When orthorhombic NO3Sr2Ta [Cmcm, #63] is calculated with HSE06 with spin-orbit coupling, the theoretical VBM–CBM gap is 2.0 eV. Measurements on AgTe2Tl (phase not stated) find a band gap of 0.6 eV. When chalcopyrite AgTe2Tl is calculated with HSE06, the theoretical VBM–CBM gap is 0.1 eV.